Computed values

We ran PW91 on ordered Na0.5K1.5S (Fd-3m, #227) (same cell size and shape as NaAg3S2) and found that its theoretical min. direct gap is 1.256 eV.
We ran PET-OMat-S (machine-learned potential) on Ti3W3Al2C4 (P3m1, #156) (remark: without LO-TO splitting) and found that its maximum zone-center phonon frequency (no LO-TO splitting) is 672 cm^-1.
When PtCuAl3 (P3m1, #156) is calculated with PBEsol, the cell volume per atom is 15.3 Å³ per atom.
When rutile titanium(IV) oxide (uniaxial strain ∥ [001]: -1%) is calculated with GW (G0W0 from PBE), the theoretical band gap is 3.18 eV. Experiment gives unstrained TiO2 (rutile, P42/mnm) a band gap of 3.0 eV (direct).
When C16 Zr2Fe (uniaxial strain ∥ [100]: +1%) is calculated with PET-OMat-S (machine-learned potential) (remark: without LO-TO splitting), the maximum zone-center phonon frequency (no LO-TO splitting) is 216 cm^-1.
We ran PBE on LiFeS2 (P-3m1) and found that its net spin moment is 0.25 μ_B/atom.
We ran revPBE on cubic barium metastannate (-1.5% strain along the [001] axis, no transverse cell relaxation) (remark: doubtful: it includes the strain energy of another functional's geometry) and found that its elastic strain energy is 4.883 meV/atom.
When TiSn2S3Se3 (P3m1, #156) ((0001) biaxial strain, ε = -2.25%) is calculated with HSE06, the theoretical band gap is 0.63 eV.